First-principles data

Q: What does WC give for Nb₃Zn (Pm-3m) (remark: doubtful)?
A: The mean Fermi velocity is 3.541 10⁵ m/s.

Q: What does DFT-r2SCAN give for Nb₂MoZn (P4/mmm) (remark: doubtful)?
A: The mean Fermi velocity is 4.097 10⁵ m/s.

Q: What does DFT (LDA) give for Zr₃Mg (Pmmm) (remark: doubtful)?
A: The mean Fermi velocity is 2.489 10⁵ m/s.

Q: What does DFT-HSE06 give for Sc₂AgGa (P4/mmm) (remark: doubtful)?
A: The mean Fermi velocity is 4.558 10⁵ m/s.

Q: What does DFT-r2SCAN give for YAu₂In (Fm-3m) (constrained to the ZrAu₂In lattice) (remark: doubtful)?
A: The mean Fermi velocity is 8.871 10⁵ m/s.

Task: estimate the r2SCAN+D3(BJ) result for AlSb (P6₃/mmc).
Answer: mean Fermi velocity 8.545 10⁵ m/s

Task: estimate the vdW-DF-cx result for ZrRuZn₂ (P4/mmm) (constrained to the ZrRuAu₂ lattice) (remark: doubtful).
Answer: mean Fermi velocity 4.180 10⁵ m/s

Task: estimate the DFT-HSE06 result for AuIn2 (P4/mmm) (on the lattice of PdIn2) (remark: doubtful).
Answer: mean Fermi velocity 11.82 10⁵ m/s

Q: What does r2SCAN+D3(BJ) give for LaSbAs (P-6m2) (remark: doubtful)?
A: The mean Fermi velocity is 7.027 10⁵ m/s.

Task: estimate the DFT-PBEsol result for Ca₂CuIn (P4/mmm) (remark: doubtful).
Answer: mean Fermi velocity 4.670 10⁵ m/s

Task: estimate the SOGGA result for ZnAgCu (I4mm) (remark: doubtful).
Answer: mean Fermi velocity 12.08 10⁵ m/s

Task: estimate the DFT-PBEsol result for Sr₂Au (I4/mmm).
Answer: mean Fermi velocity 4.688 10⁵ m/s, shear modulus (Hill average) 13.18 GPa, Young's modulus (Hill average) 33.68 GPa, elastic constant C11 53.42 GPa, elastic constant C12 16.91 GPa and elastic constant C13 13.49 GPa

Q: What does DFT-PBEsol give for ScPt₂In (P4/mmm) (remark: doubtful)?
A: The mean Fermi velocity is 5.672 10⁵ m/s.

Q: What does DFT-HSE06 give for PdAg₃ (Pm-3m)?
A: The mean Fermi velocity is 10.94 10⁵ m/s.

Q: What does DFT-PBEsol give for Y2TeSe (R3m) (-1.5% uniaxial strain along [11-20]) (remark: doubtful)?
A: The mean Fermi velocity is 3.048 10⁵ m/s.

Q: What does rSCAN give for HfIrRh2 (P4/mmm)?
A: The mean Fermi velocity is 4.698 10⁵ m/s.